First-principles data

amorphous InGaZnO4 (cooled at 3 K/ps), In atom (bonded to 6 O; 3.74 Å from the defect) at interstitial H (charge -1; as a hydroxyl; nearest metals Ga at 2.5 Å, Zn at 2.5 Å, In at 2.6 Å, In at 2.6 Å and Zn at 3.3 Å)
functional: LAK on r²SCAN geometries
remark: such values missed their lab check, which had only other elements; a learned potential made the glass; it may ionize in a larger cell; metals trap two of the electrons, and in HSE06 such forms are almost never as stable as charge +1
¹¹⁵In C_Q: 280 MHz